First-principles data

r²SCAN gives F on O's site in rutile TiO2 [P42/mnm] (charge +1) (remark: such values missed their lab check, which had only other elements) a titanium 2p initial-state core-level shift (CLS) in binding energy with respect to the pristine crystal, for the one atom with the lower value among 2 inequivalent types 2.1 Å from the center of the defect of -0.10 eV and an initial-state ΔE_B(Ti 2p) w.r.t. perfect crystal (avg. of 2 atoms at r = 2.1 Å from defect center, higher-valued of 2 site types at this r) of -0.03 eV.

r²SCAN+rVV10 predicts that the reaction F(g) → F(surface) on F adsorbed on clean Mo(100), coverage 1.3 nm⁻² (0.79 nm^2 surface supercell) (remark: this method missed its lab check; a rebuilt layer, which a real surface needn't reach; r2SCAN+rVV10's magnetism here may be an artefact) has an average reaction energy from zero to this coverage of -5.47 eV.

RPBE ΔSCF on r²SCAN+rVV10 geometries predicts that a surface Ni atom (bonded to 4 Si, and to Cl of the adsorbate; 0.1 Å above the adsorbate-free surface's top heavy atom) beside intact adsorbed BCl3 on pristine (010) facet of Pnma NiSi (smallest lattice constant b) (0.89 nm⁻² coverage) (remark: its lab check passed, but had no case like this; the thin slab distorts; the surface is metastable, as it has a lower form; at best metastable, as a reacted form is lower) has a ΔBE(Ni 2p3/2) vs. the substrate peak of -0.82 eV.

HSE06-D3(BJ)//r²SCAN+rVV10 predicts that the etch step (*O)3SiF + CH3F(g) → (*O)2SiF2 + *OCH3 (CH3F breaking the Si-O back bond) on single-silanol-terminated (101) surface of α-cristobalite SiO2 with a hydroxyl density of 4.9 nm⁻² (supercell cross-section 1.63 nm²) (remark: r2SCAN+rVV10 missed its lab check on barriers) has a ΔE‡ relative to the adsorbed reactants of 3.04 eV, a ΔE_TS vs. isolated reactants of 2.63 eV and a reverse activation energy of 2.35 eV.

optB88-vdW//rev-vdW-DF2 gives the reaction star-C4* → CCC* + C* on Si-terminated tetragonal MoSi2(112) (star-C4: three bare carbon atoms around a fourth) (remark: not checked against measurements; the surface itself rearranges) a reaction energy with each species adsorbed separately of -0.31 eV.

r²SCAN+rVV10 gives polar orthorhombic (Pca21) Hf0.5Zr0.5O2 with Ti on 6.25% of the cation sites ((001) film at +3% biaxial strain, one quasi-random Hf15Zr15Ti2O64 cell) (remark: not checked against measurements) a mean static k value at fixed strain of 29.9, an out-of-plane static dielectric constant at fixed strain of 31.0, a tr(ε_∞)/3 of 4.95, a static dielectric constant along the long a axis at fixed strain of 21.8, a clamped static relative permittivity along b of 36.9 and a low-frequency dielectric constant along [001], the polar axis, at constant strain of 31.0.

rev-vdW-DF2 gives CCCCC(ads) → CCC(ads) + C2(ads) on Ir(211) (remark: this method missed its lab check) an E_TS − E_IS, with the adsorbed reactant as initial state of 1.14 eV.

r²SCAN gives interstitial B in bixbyite In2O3 [Ia-3] a d_min(B–O), q = +3 of 1.49 Å.

DD-PBE0 on r²SCAN geometries gives an interstitial La atom in hydrogenated amorphous silicon containing 10 at.% hydrogen (energetically preferred site of each cell, arithmetic mean over cells) (remark: not checked against measurements; a learned potential made the glass) a (3+/1+) level relative to the valence band maximum of 0.21 eV.

scalar-relativistic CCSD(T) predicts that a free pair of neutral chromium and palladium atoms (most stable electronic state found, E = 0 for the dissociated atoms) (remark: not checked against measurements) has an interaction energy at a separation of 0.3 Å of 7273.4 eV, an interaction energy at a separation of 0.35 Å of 4881.8 eV, an interaction energy at a separation of 0.4 Å of 3406.7 eV, an interaction energy at a separation of 0.45 Å of 2444.1 eV, an interaction energy at a separation of 0.5 Å of 1801.0 eV and an interaction energy at a separation of 0.6 Å of 1002.5 eV.

HSE06 on r²SCAN geometries gives a Zn atom (bonded to 4 O; 3.41 Å from the defect) at interstitial H (charge -1; as a hydroxyl; nearest metals Zn at 2.4 Å, Ga at 2.7 Å, In at 2.8 Å, In at 2.9 Å and Zn at 3.3 Å) in glassy InGaZnO4 (remark: such values missed their lab check; a learned potential made the glass; metals trap two of the electrons, and in HSE06 such forms are almost never as stable as charge +1; includes a lasting rearrangement of the glass) a ⁶⁷Zn quadrupolar coupling constant C_Q of -16.0 MHz.

r²SCAN+rVV10 predicts that interstitial H at the coincidence interface of B20 CoSi(001) with two sheets of graphene (most stable interstitial site, one solute atom per 0.77 nm², matched at 4:15 surface cells, rotated by 15°, graphene strained by 0.8% and -3%) (remark: not checked against measurements; an idealized interface, with no sites tried inside the graphene; may not be fully relaxed; the host has moments that may be an artifact; the interface was relaxed in a higher electronic state) has a ΔE for moving the solute from an interstitial site in bulk CoSi to the segregation site (negative = downhill) of -1.08 eV.

RPBE gives off-center F on the Al site in Al3Zr (zirconium trialuminide) [I4/mmm, #139] (4c sublattice of Al, Strukturbericht D0_23) (remark: not checked against measurements) a ΔE_f relative to the most stable F site (Al-rich limit set by E_f = 0 for a native defect) of 2.32 eV, a ΔE_f relative to the most stable F site (Zr-rich limit set by E_f = 0 for a native defect) of 0.20 eV and a relative formation energy of F (most stable site = 0) at chemical potentials midway between the two limits of 0.69 eV.

GGA-PBEsol gives Pca2₁ Hf0.5Zr0.5O2 with 6.25% Gd on cation sites, compensated by vacancies on 1.56% of O sites (fully relaxed, single Hf15Zr15Gd2O63 SQS) (remark: not checked against measurements; 4f levels left out) a calculated band gap (counting any defect levels) of 3.4 eV.

r²SCAN with HSE06 band edges gives N(i) in zinc-blende aluminum monophosphide [F-43m, #216] (dopant-favourable growth limit, μ_N − μ_N(elemental) = -1.76 eV) (remark: a lower state may be missing; not checked against measurements) a formation energy (charge +2, Fermi level at VBM) of 2.68 eV, a formation energy (charge +1, Fermi level at VBM) of 2.90 eV, a formation energy (charge 0, Fermi level at VBM) of 3.43 eV, a formation energy (charge -1, Fermi level at VBM) of 5.11 eV and a ΔH_f (E_F = E_VBM + E_g/2) of 3.43 eV.

ωB97M-V//ωB97X-D3(BJ) predicts that the gas-phase dissociative electron attachment e⁻ + GaF2Br → GaFBr + F⁻ (remark: not checked against measurements) has a thermodynamic threshold (T = 0 K) of 1.74 eV.